Calculated properties

[r2SCAN+rVV10] KErCl4 (space group C2/c, monoclinic): nearest neighbours (Er–Cl) = 2.53 Å, nearest neighbours (K–Cl) = 3.12 Å
[r2SCAN] Y4ScAg3 (space group Pmmm, orthorhombic): site moments (Sc) = 0.14 μB
[r2SCAN] Sc3Pd4Al (space group I4/mmm, tetragonal): wavelength (dip in reflectance) = 450 nm, reflectance (dip in reflectance) = 28 %
[r2SCAN] Pd8As2P (space group C2/m, monoclinic): width of hyperbolic range = 0.00 eV, mean interband ε2 from 800 to 2500 nm = 34
[r2SCAN] Ca2Pt4Si3Sb (space group P-4m2, tetragonal): states at the Fermi level = 0.39 per eV per atom
[HSE06] Li2PbCl4 (space group I-42d): calculated band gap = 4.29 eV
[r2SCAN+rVV10] Rb3TlCe3Se8 (space group R-3m, rhombohedral): states at the Fermi level per eV per atom of its element (Tl 6s) = 0.31, states at the Fermi level per eV per atom of its element (Tl 6p) = 0.012, states at the Fermi level per eV per atom of its element (Ce 5d) = 0.073, states at the Fermi level per eV per atom of its element (Ce 4f) = 5.17, states at the Fermi level per eV per atom of its element (Se 4p) = 0.051
[r2SCAN+rVV10] C16H12Cl3NO4 (space group P1, triclinic): mean Bader basin volume (C) = 9.4 Å³, mean Bader basin volume (H) = 6.1 Å³, mean Bader basin volume (O) = 16.5 Å³, mean Bader basin volume (N) = 7.3 Å³, mean Bader basin volume (Cl) = 30.7 Å³
[r2SCAN + SOC] Y2FeIr4Si3 (space group P-4m2, tetragonal): magnetic anisotropy constant = 5.65 MJ/m³, magnetic anisotropy energy = 5.9 meV per magnetic atom
[r2SCAN] LaBi2O6 (space group P-31m, trigonal): bulk modulus = 110 GPa
[r2SCAN] YIr2Ge2 (space group P4/nmm, tetragonal): bulk modulus = 176 GPa
[r2SCAN+rVV10] ZrS2 (space group R-3m, rhombohedral): electron density of states mass = 1.8 m_e, effective density of conduction states at 300 K = 5.8e+19 per cm³, distance to the next conduction band = 0.19 eV, hole mass = 0.88 m_e, hole density of states mass = 3.1 m_e, effective density of valence states at 300 K = 1.4e+20 per cm³
[r2SCAN] ScPt2Zn (space group I4/mmm, tetragonal): energy of formation = -1.05 eV/atom
[r2SCAN] Ni4PtCu4 (space group I4/mmm, tetragonal): energy of formation = 0.01 eV/atom
[r2SCAN] Tl2AgInF6 (space group Fm-3m): volume = 17.6 Å³/atom
[r2SCAN] Zr2Nb2Pd (space group I4/mmm): field gradient Vzz (Zr) = 1.13 ×10²¹ V/m², field gradient's asymmetry (Zr) = 0.00, quadrupole coupling size (Zr) = 4.79 MHz, highest NQR line (Zr) = 1.44 MHz, field gradient Vzz (Nb) = 6.60 ×10²¹ V/m², field gradient's asymmetry (Nb) = 0.00